Calculated properties

PBEsol ΔSCF on r²SCAN+rVV10 geometries gives a surface Cu atom (bonded to 9 Cu, and to 2 Si of the adsorbate; 0.1 Å above the adsorbate-free surface's top heavy atom) beside intact adsorbed Si2H6 on pristine Cu(111) (1.14 nm⁻² coverage) (remark: its lab check passed, but had no case like this; partly dissociated, with a bond stretched by over 18%; at best metastable, as a reacted form is lower) a Cu 2p3/2 core-level binding energy (CLBE, Fermi-level reference, aligned to one measured peak) of 933.50 eV and a ΔE_B(Cu 2p3/2) relative to the substrate line of 0.69 eV.